Calculated properties

With HSE06+D3(BJ), we obtain for Sc8SeS5Te6 (Pm, no. 6) a theoretical Eg of 0.36 eV.

Calculations on Hf3SnO8 (P-4m2, no. 115) with PBEsol yield a theoretical Eg of 2.61 eV.

Calculations on TiNbAl6 (C2/m, no. 12) with PBEsol yield a theoretical Eg of 0.00 eV.

Calculations on LiInGeS4 (I-4) with LDA yield a theoretical Eg of 2.38 eV.

Calculations on YSc2Sb3 (I4/mmm, no. 139) with PBEsol yield a theoretical Eg of 0.00 eV.

With HSE06, we obtain for Sc3GaAl4N8 (Cm, no. 8) (-1% biaxial strain parallel to (010)) a theoretical Eg of 4.51 eV.

Calculations on MoPt4 (I4/m) (+2.4% biaxial strain in the (001) plane) with WC yield a theoretical Eg of 0.00 eV.

Calculations on Cd5Hg2Te7 (R3m, no. 160) (+1.5% biaxial strain parallel to (0001)) with r2SCAN yield a theoretical Eg of 0.34 eV.

Calculations on Ca3N2 (P6_3/mmc, no. 194) with HSE12 yield a theoretical Eg of 1.88 eV. Experimentally, Ca3N2 (α, anti-bixbyite, Ia-3) has a band gap of 1.55 eV.

Calculations on SrTiNiAs2 (I-4m2, no. 119) with HISS (remark: doubtful) yield a theoretical Eg of 0.51 eV.

With AM05, we obtain for LiSc2NbO6 (R3, no. 146) a theoretical Eg of 3.84 eV.

With revTPSS, we obtain for Ru2NiAl (Fm-3m, no. 225) (+0.5% biaxial strain parallel to (001)) a theoretical Eg of 0.00 eV.